First-principles data

A C atom (bonded to 2 O) of intact adsorbed CO2 on O-precovered Ru(0001) (0.25 ML, hcp sites, 2×2) (surface coverage 0.99 nm⁻²) was studied in PBEsol ΔSCF on r2SCAN+rVV10 geometries (remark: not checked against measurements), where its core-level C 1s binding-energy shift (relative to C bonded to 2 O in gaseous CO2, after adding the adsorbate-free surface's work function) equals -3.04 eV.
A C atom (bonded to H, 2 C and Ru; one of 9 alike) of intact adsorbed RuCp2 on hydroxylated m-HfO2(-111) with terminal and bridging OH coverages of 2.3 and 2.3 nm⁻² (surface coverage 0.76 nm⁻²) was studied in PBEsol ΔSCF on r2SCAN+rVV10 geometries (remark: not checked against measurements), where its core-level C 1s binding-energy shift (relative to C bonded to H, 2 C and Ru in gaseous RuCp2) equals -0.55 eV.
A C atom (bonded to 1 C at 1.65 Å and 3 Si at 1.89 to 1.94 Å; 1.1 Å from the defect's centre; 1.3 Å into the 4H-SiC from the interface at the Si face (0001) of 4H-SiC) at a regular C-C bond with added H (charge +1; 0.2 Å into the 4H-SiC from the interface at the Si face (0001) of 4H-SiC) in a stack of SiO2 on the polar faces of 4H-SiC (model 4) was studied in HSE06 ΔSCF (remark: atoms' shifts narrowly missed their lab check; one small model of the interface; the passivant doesn't stay bonded at the defect), where its core-level C 1s binding-energy shift (relative to the same atom without the defect) equals 0.65 eV.
Within HSE06 ΔSCF on r2SCAN+rVV10 geometries, a C atom (in a molecule with no bond to the surface; bonded to 3 H and Si; one of 2 alike) of intact adsorbed SiMe2(NMe2)2 on α-cristobalite SiO2(101) with 4.9 Q³ silanols/nm² (surface coverage 0.61 nm⁻²) (remark: not checked against measurements) is found to have a core-level C 1s binding-energy shift (relative to C bonded to 3 H and Si in gaseous SiMe2(NMe2)2) of 0.46 eV.
A C atom (bonded to H, O and 2 C) of intact adsorbed iPrOH on pristine α-Al2O3(0001) (surface coverage 0.73 nm⁻²) was studied in HSE06 ΔSCF on r2SCAN+rVV10 geometries (remark: not checked against measurements), where its core-level C 1s binding-energy shift (relative to C bonded to H, O and 2 C in gaseous iPrOH) equals 0.57 eV.
Within r2SCAN ΔSCF on r2SCAN+rVV10 geometries, a C atom (in CH3O; bonded to 3 H and O) of reacted MeOH (split into CH3O (on Si) and H (on N)) on bare (0001) β-Si3N4 (surface coverage 0.67 nm⁻²) (remark: not checked against measurements; the surface is metastable, as it has a lower form; other products may be lower) is found to have a core-level C 1s binding-energy shift (relative to C bonded to 3 H and O in gaseous MeOH) of -1.12 eV, an initial-state part of the C 1s shift (relative to C bonded to 3 H and O in gaseous MeOH) of 0.30 eV and a final-state (screening) part of the C 1s shift (relative to C bonded to 3 H and O in gaseous MeOH) of -1.42 eV.
A C atom (bonded to 2 H, N and C) of intact adsorbed HNEtMe on clean NiAl(110) (surface coverage 1.08 nm⁻²) was studied in PBEsol ΔSCF on r2SCAN+rVV10 geometries (remark: not checked against measurements; the hole is probably overscreened in this small cell), where its core-level C 1s binding-energy shift (relative to C bonded to 2 H, N and C in gaseous HNEtMe, after adding the adsorbate-free surface's work function) equals -0.51 eV.
Within r2SCAN ΔSCF on r2SCAN+rVV10 geometries, a C atom (bonded to 2 H, N and C) of intact adsorbed HNEtMe on clean NiSi(010) (Pnma setting, b the shortest axis) (surface coverage 0.89 nm⁻²) (remark: not checked against measurements; the thin slab distorts; the surface is metastable, as it has a lower form) is found to have a core-level C 1s binding-energy shift (relative to C bonded to 2 H, N and C in gaseous HNEtMe, after adding the adsorbate-free surface's work function) of -0.24 eV, an initial-state part of the C 1s shift (relative to C bonded to 2 H, N and C in gaseous HNEtMe, after adding the adsorbate-free surface's work function) of 2.03 eV and a final-state (screening) part of the C 1s shift (relative to C bonded to 2 H, N and C in gaseous HNEtMe, after adding the adsorbate-free surface's work function) of -2.27 eV.
A C atom (in C2H5Zn; bonded to 2 H, C and Zn) of reacted ZnEt2 (split into C2H5Zn (on Ru) and C2H5 (on Ru)) on bare RuAl(110) (coverage 1.00 per nm²) was studied in RPBE ΔSCF on r2SCAN+rVV10 geometries (remark: not checked against measurements; other products may be lower), where its core-level C 1s binding-energy shift (relative to C bonded to 2 H, C and Zn in gaseous ZnEt2, after adding the adsorbate-free surface's work function) equals -1.58 eV.
A C atom (bonded to 3 F and C) of intact adsorbed CF3COOH on bare CoSi2(111), ending in a Si-Co-Si trilayer (coverage 0.91 per nm²) was studied in RPBE ΔSCF on r2SCAN+rVV10 geometries (remark: not checked against measurements; at best metastable, as a reacted form is lower), where its core-level C 1s binding-energy shift (relative to C bonded to 3 F and C in gaseous CF3COOH, after adding the adsorbate-free surface's work function) equals -2.00 eV.
Within PBEsol ΔSCF on r2SCAN+rVV10 geometries, a C atom (bonded to H, O and C, and to Ti of the surface) of intact adsorbed benzaldehyde on O/TiN(111) (1 ML in bulk-continuation N sites, 1/3 of the O present as OH) (surface coverage 1.08 nm⁻²) (remark: not checked against measurements; an idealized termination; a bond of the surface opens) is found to have a core-level C 1s binding-energy shift (relative to C bonded to H, O and C in gaseous benzaldehyde, after adding the adsorbate-free surface's work function) of -4.49 eV.
A C atom (bonded to 3 H and C) of intact adsorbed EtSH on InGaZnO4 (amorphous, 6.9 surface OH per nm²) (surface coverage 0.86 nm⁻²) was studied in PBEsol ΔSCF on r2SCAN+rVV10 geometries (remark: not checked against measurements; one small patch, and a learned potential made the glass; the surface is metastable, as it has a lower form), where its core-level C 1s binding-energy shift (relative to C bonded to 3 H and C in gaseous EtSH) equals -0.57 eV.